First-principles data

* double perovskite Ba<sub>2</sub>TmNbO<sub>6</sub>, (210) facet: r2SCAN γ<sub>surf</sub> 1.30 J/m2
* trigonal LaAl<sub>2</sub>Si<sub>2</sub> [P-3m1], (10-11) facet: r2SCAN γ<sub>surf</sub> 0.79 J/m2